Computed values

| Crystal | Symmetry | Theory | Result |
|---|---|---|---|
| Er₂SiAt₂ | P3̄m1, no. 164 | r²SCAN+rVV10 | first-neighbor distance r(Er–Si) 2.85 Å; first-neighbor distance r(Er–At) 3.20 Å |
| C16H11OCl | P1 | r²SCAN+rVV10 | number of electrons in occupied 3p states per Cl atom 5.1; chlorine 3p band centre (filled states only, valence band top at zero) -3.55 eV |
| SrMn2O4 | Pbcm | r²SCAN+U | mh* (∥ a) 5.3 m_e; hole mass along the b-axis 10 m_e; effective mass of holes in the c direction 33 m_e |
| La₂Pd₄As₃Te | P4̄m2, no. 115 | DFT-r2SCAN | imaginary part of the dielectric constant due to interband transitions at 3 eV 10; imaginary part of the dielectric constant due to interband transitions at 5 eV 8.7 |
| La7Bi3N2 | I4/mmm | r²SCAN+rVV10 | ⟨V_Bader⟩(La) 24.7 Å3; ⟨V_Bader⟩(Bi) 47.0 Å3; ⟨V_Bader⟩(N) 14.4 Å3 |
| Sr₂ScGaS₅ (strontium scandium gallium sulfide) | Cmc2₁, no. 36 | DFT-r2SCAN | ⟨V_Bader⟩(Sr) 18.5 Å3; ⟨V_Bader⟩(Sc) 10.3 Å3; ⟨V_Bader⟩(Ga) 12.2 Å3; ⟨V_Bader⟩(S) 29.4 Å3 |
| Hf-Rh-In compound Hf₆RhIn₂ | P6̄2m, no. 189 | DFT-r2SCAN | ⟨V_Bader⟩(Hf) 18.6 Å3; ⟨V_Bader⟩(Rh) 25.2 Å3; ⟨V_Bader⟩(In) 27.3 Å3 |
| Ag₆SeCl₁₂ | R3̄, no. 148 | r²SCAN+rVV10 | principal component of the electric field gradient at the silver site 3.86 ×10²¹ V/m²; ηQ(Ag) 0.56; principal component of the electric field gradient at the selenium site 1.64 ×10²¹ V/m²; ηQ(Se) 0.00 |
| CrFe₃P₄ (chromium iron phosphide) | Pm, no. 6 | DFT-r2SCAN | principal component of the electric field gradient at the chromium site 4.32 ×10²¹ V/m²; ηQ(Cr) 0.43; magnitude of the Cr quadrupole coupling constant 15.7 MHz; highest nuclear quadrupole resonance frequency of chromium 8.07 MHz |
| K3CeBi3Se8 | R-3m | r²SCAN+rVV10 | shear modulus 19.1 GPa; Young modulus 47.9 GPa; Poisson's ratio 0.25; ρ_calc 5.29 g/cm^3; bulk modulus (K) 31.5 GPa; universal anisotropic index 0.94 |
| Hg₂AsP₂Cl | C2/c, no. 15 | DFT-r2SCAN | number of electrons in occupied 5d states per Hg atom 9.9; mercury 5d band centre (filled states only, valence band top at zero) -6.63 eV; number of electrons in occupied 4s states per As atom 1.7; arsenic 4s band centre (filled states only, valence band top at zero) -11.35 eV; number of electrons in occupied 4p states per As atom 3.5; number of electrons in occupied 3p states per P atom 3.6 |
| LaYMgZn | P4mm | DFT-r2SCAN | magnitude of the Zn quadrupole coupling constant 2.15 MHz; highest nuclear quadrupole resonance frequency of zinc 0.645 MHz |
| Ca2Pt2Ge3 | Cmcm | DFT-r2SCAN | unscreened free-carrier plasma energy ħω_p 3.11 eV; minimum unscreened plasma energy over polarizations 2.51 eV; lowest plasmon energy 14.26 eV; solar absorptance αs (opaque) 53 %; daylight transmittance of a 10 nm film 26 %; hyperbolic window width 0.00 eV |
| CsCaDyCl₆ (cesium calcium dysprosium chloride) | P312, no. 149 | r²SCAN+rVV10 | conduction-band effective mass parallel to the ab plane 4.0 m_e; electron effective mass me* along the c direction 8.7 m_e |
| europium(III) chloride | P2₁/m, no. 11 | r²SCAN+rVV10 | atomic volume 24.6 Å³/atom |
| Hf-Ni-Cu-Al compound HfNiCuAl | P6₃mc, no. 186 | DFT-r2SCAN | electronic DOS at the Fermi energy 0.60 per eV per atom |